Calculated properties

Compound; Theory; Remark; Thermochemical threshold Eth(0 K) [eV]
gas-phase dissociative ionization e⁻ + Zr(OMe)2 → Zr(OMe)⁺ + OCH3 + 2 e⁻; ωB97M-V//ωB97X-D3(BJ); "not checked against measurements; a ground state's spin is unsure; spin-contaminated"; 10.86
the gas-phase dissociative electron attachment e⁻ + SnMe3(OH) → SnMe3 + OH⁻; ωB97M-V//ωB97X-D3(BJ); not checked against measurements; 2.38
gas-phase ion-pair formation e⁻ + PMe2(OSiMe3) → PMe(OSiMe3)⁺ + CH3⁻ + e⁻; r²SCAN-D4//ωB97X-D3(BJ); not checked against measurements; 9.83
electron-impact polar dissociation of SO gas to O⁻ + S⁺; ωB97M-V//ωB97X-D3(BJ); not checked against measurements; 14.32